scheelite-type HfSiO4 [I4_1/a, tetragonal], +2.4% biaxial strain in the (110) plane; HSE06+BSE; lowest direct exciton binding energy 0.882 eV; first bright exciton energy EX 5.829 eV; refractive index at 589 nm including excitonic effects 2.060